* tetragonal Ag3AlCo8Ta4 (I4/mmm, no. 139): DFT-PBE volume per atom 13.5 Å³ per atom
* monoclinic MoW2Si6 (C2/m, no. 12): DFT-PBE volume per atom 13.7 Å³ per atom
* AlIn2Ga3Sb6 (P31m): DFT-PBEsol volume per atom 30.6 Å³ per atom
* tetragonal LaBC (I4mm, no. 107): LDA+SOC volume per atom 17.5 Å³ per atom